First-principles data

WC gives hcp Re (space group P6_3/mmc) a density of states within about 0.4 eV of the Fermi level of 0.829 states/eV per atom. rev-vdW-DF2 predicts that a P-for-Se substitution (P_Se) in TiMoSeTe3 (space group P3m1) (1 in 4) has a density of states within about 0.4 eV of the Fermi level of 0.501 states/eV per atom. DFT (PBEsol) gives a neutral vacant Cu site (Va_Cu) in Pd3Cu (space group I4/mmm) (32-atom cell) (remark: doubtful) a density of states within about 0.4 eV of the Fermi level of 1.097 states/eV per atom. WC predicts that Zr2W3Ti3Si8 (space group Pmm2) has a density of states within about 0.4 eV of the Fermi level of 0.565 states/eV per atom.